Simulation summary

Formula & Space group & Method & Remark & Heat of formation [eV atom⁻¹] & observed \\
\hline
PbGeCSi & P3m1 & DFT (LDA) & doubtful: it includes the strain energy of another functional's geometry & 0.6 & - \\
TiO2(B) & - & DFT (r2SCAN) & - & -3.3 & TiO2 (rutile, P42/mnm): formation enthalpy = -944.6 kJ/mol (298 K) \\
ZrMo2O8 & P-3m1, no. 164 & PBE+D3(BJ) & - & -2.4 & - \\
LaMnAs & P4/nmm, no. 129 & DFT (PBEsol) & - & -0.7 & - \\